First-principles data

* PdCu2Ag (Fm-3m): r2SCAN real part of the dielectric function at 633 nm -8.4, Im(ε) at 633 nm 14
* ScSe3 (Cmcm): r2SCAN+rVV10 CIE 1976 lightness 76, CIE a* 20, CIE b* 3, chroma C* 20
* BaYAuSe3 (P21/m): r2SCAN+rVV10 hole effective mass along the b axis 0.30 m_0, effective mass of holes at 2° to the bc-plane normal 1.9 m_0, mh at 2° to [001] 6.5 m_0
* Li3Ce3NpS8 (R-3m): r2SCAN electron effective mass 6.20 m_0